r2SCAN-D4/SMD//B3LYP-D4 run on reaction of the F⁻ anion with Si(OSiH₃)F₂–OSiH₃ (model compound for SiO₂) that cleaves the Si–O linkage in water, explicit solvation by 6 further H2O, 1 mol dm⁻³ etchant, by an associative mechanism (remark: this method missed its lab check) finished: ΔG‡ of TS4 (H transfer) measured from the separated reactants at 25 °C = 9.9 kJ/mol, ΔG of adduct intermediate IM4 with respect to the separate reactants at 25 °C = 15.4 kJ/mol, G_rel of the 5th TS (Si-O bond scission, T = 25 °C, referenced to separated reactants) = 20.8 kJ/mol, ΔG of the product complex vs. separated reactants (25 °C) = -11.4 kJ/mol
ωB97M-V/SMD//B3LYP-D4 run on oxidation of the Ge-Si linkage of the cluster Ge(OH)₃-SiH₃, modelling SiGe, by aqueous CH₃COOOH in the presence of HF, 3 additional explicit water molecules, 1 M preassociated etchant, stepwise oxidation (remark: this method missed its lab check) finished: ΔG‡ of TS4 (Ge–Si bond scission) measured from the separated reactants at 25 °C = 43.2 kJ/mol, Gibbs energy of the fourth intermediate relative to the separated reactants (with the bond broken and nothing in its place, 25 °C) = -34.8 kJ/mol, Gibbs energy of the fifth intermediate relative to the separated reactants (with the bond broken and nothing in its place, 25 °C) = -24.8 kJ/mol, Gibbs energy of the sixth intermediate relative to the separated reactants (with the bond broken and nothing in its place, 25 °C) = -19.1 kJ/mol, Gibbs energy of the seventh intermediate relative to the separated reactants (with the bond broken and nothing in its place, 25 °C) = -6.2 kJ/mol, Gibbs energy of the eighth intermediate relative to the separated reactants (with the bond broken and nothing in its place, 25 °C) = -10.7 kJ/mol
LC-ωPBE-D3(BJ)/SMD//B3LYP-D4 run on the aqueous oxidation of the Si-H bond of SiF3-H by H2O2 with F⁻, 3 further explicit waters, etchant at 1 mol/L, its parts already together, multistep oxidation (remark: this method missed its lab check) finished: relative Gibbs energy of transition state 4 with respect to the separated reactants, Si-F bond forming and H transfer, at 25 °C = 20.4 kJ/mol, ΔG of adduct intermediate IM4 with respect to the separate reactants at 25 °C = 13.2 kJ/mol, Gibbs energy of the fifth transition state relative to the separated reactants (H-O forms, Si-H breaks and O-O breaks, 25 °C) = 59.1 kJ/mol, ΔG of the product complex vs. separated reactants (25 °C) = -483.4 kJ/mol
ωB97M-V/SMD//B3LYP-D4 run on reaction of GeF₃-NHGe(OH)₃ (a model cluster for the oxidized germanium nitride surface) with H₂O₂ in water that breaks the Ge–N bond without O–O cleavage, explicit solvation by 3 further H2O, 1 mol dm⁻³ etchant, by an associative mechanism (remark: this method missed its lab check) finished: relative Gibbs energy of transition state 4 with respect to the separated reactants, Ge-O bond forming and H transfer, at 25 °C = -11.6 kJ/mol, ΔG of adduct intermediate IM4 with respect to the separate reactants at 25 °C = -41.0 kJ/mol, ΔG of the fifth intermediate (adduct) vs. separated reactants at 25 °C = -44.6 kJ/mol, ΔG of the product complex vs. separated reactants (25 °C) = -35.9 kJ/mol
LC-ωPBE-D3(BJ)/SMD//B3LYP-D4 run on the aqueous cleavage of the Si-N bond of Si(NH2)2(OH)-NHSiH3 (a cluster model of silicon nitride) by H3PO4 with H3O⁺, 3 further explicit waters, etchant at 1 mol/L, its parts already together, associative path (remark: this method missed its lab check; no saddle was found, so a constrained structure stands in for it) finished: ΔG‡ of TS4 (Si–N bond scission) measured from the separated reactants at 25 °C = -41.6 kJ/mol
LC-ωPBE-D3(BJ)/SMD//B3LYP-D4 run on reaction of SiF₃-OH with water, assisted by H₃PO₄, that cleaves its Si-O bond in aqueous solution, explicit solvation by 3 further H2O, 1 mol dm⁻³ etchant, by an associative mechanism (remark: this method missed its lab check) finished: ΔG‡ of TS4 (Si–O bond scission) measured from the separated reactants at 25 °C = 29.2 kJ/mol, ΔG of the product complex vs. separated reactants (25 °C) = 8.8 kJ/mol
ωB97M-V/C-PCM//B3LYP-D4 run on breaking of the Si-N bond by H₂F₃⁻(aq) in SiN_x modeled as the cluster Si(NHSiH₃)F₂-NHSiH₃, explicit solvation by 3 further H2O, 1 mol dm⁻³ etchant, by an associative mechanism (remark: this method missed its lab check; in ωB97M-V/SMD it lies below a neighboring minimum, so is no barrier from that side) finished: ΔG_TS4 relative to the sum of the isolated reactants (transfer of 2 H, T = 25 °C) = -19.6 kJ/mol
PBE0-D3(BJ)/SMD//B3LYP-D4 run on H₃PO₄-facilitated splitting of the Si–N linkage of Si(OH)₃-NHSi(NH₂)₃ (a molecular model of silicon nitride) by water in aqueous media, explicit solvation by 3 further H2O, 1 mol dm⁻³ etchant, by an associative mechanism (remark: this method missed its lab check) finished: Gibbs free energy of TS4 (Si–N cleavage and H transfer) relative to the separated reactants at 25 °C = 16.5 kJ/mol, ΔG of the product complex vs. separated reactants (25 °C) = -52.4 kJ/mol